Simulation summary

Calculations on O vacancy with added S near the amorphous HfO<sub>2</sub>/amorphous In<sub>2</sub>O<sub>3</sub> interface (1.0 angstroms inside the HfO<sub>2</sub> (amorphous) from interface 1) with hybrid DFT (HSE06) (remark: one site in one model; includes a wider rearrangement of the stack; its depth differs with its charge; this method missed its lab check) yield a +6/+2 trap level above the valence band edge of amorphous In<sub>2</sub>O<sub>3</sub> of 1.28 eV.